* Sr3Mg2In9 (Immm): r²SCAN V/N 27.6 Å3/atom
* Zn3Mn6O16 (P21): r2SCAN+U shifted to the HSE06 gap calculated energy difference ΔE (absorption onset minus band gap) 0.03 eV, direct-transition absorption onset at α = 10 × 10⁴ cm⁻¹ 1.54 eV, direct absorption coefficient at 589 nm 30 per μm, photovoltaic efficiency limit of a 0.5 μm film from direct optical transitions 31.4 %
* SrMnZrN3 (P21/m): r²SCAN elastic tensor component C11 173 GPa, elastic tensor component C12 46.3 GPa, elastic tensor component C13 62.3 GPa, elastic tensor component C22 260 GPa, elastic tensor component C23 13.2 GPa, elastic tensor component C33 120 GPa
* ScHfB4 (P6/mmm): r²SCAN abs(C_Q) for Hf 770 MHz, frequency of the uppermost Hf NQR line 165 MHz, boron electric field gradient (V_zz) 0.30 ×10²¹ V/m², EFG asymmetry parameter η at the B site 0.00, abs(C_Q) for B 0.298 MHz, frequency of the uppermost B NQR line 0.149 MHz
* C14 VBe2: r²SCAN optical absorption per unit volume of a small spherical particle in water between 400 and 700 nm 14 μm²/μm³, optical absorption per unit volume of a small spherical particle in water between 700 and 1350 nm 3.6 μm²/μm³
* KBi3O4Cl2 (Amm2): r2SCAN shifted to the HSE06 gap refractive index in the long-wavelength limit 2.12, electronic contribution to the dielectric constant 4.48, n at 589 nm 2.19, birefringence Δn at long wavelengths 0.134, optical birefringence at 589 nm 0.150, Abbe number V_d 22
* Ca3In4Sn (Cmcm): r²SCAN heat of formation -0.58 eV per atom
* Yb3Ge8 (P-1): r²SCAN plasma frequency 1.79 eV, v_F,rms 2.08 ×10⁵ m/s, product of resistivity and mean free path 35.1 ×10⁻¹⁶ Ω m², minimum plasma energy ħω_p 1.60 eV, largest principal value of ω_p 2.01 eV, ρλ along the most favorable axis 28.9 ×10⁻¹⁶ Ω m²